Q: What does HISS give for MnAg2Au6Cu2 [C2/m] (remark: doubtful: it includes the strain energy of another functional's geometry)?
A: The mixing enthalpy with respect to C2/m MnAu8Cu2 and C2/m MnAg8Cu2 is -16.25 meV atom⁻¹.

Q: What does HSE06 give for MnAg7AuCu2 [Cm] (remark: doubtful: it includes the strain energy of another functional's geometry)?
A: The mixing enthalpy with respect to C2/m MnAu8Cu2 and C2/m MnAg8Cu2 is -13.71 meV atom⁻¹.